crystal, space group, theory, remark, relative total energy (P21/c phase taken as zero) [meV/atom]
VNbO₄, I4̄m2, optB88-vdW, doubtful: it includes the strain energy of another functional's geometry, 52.70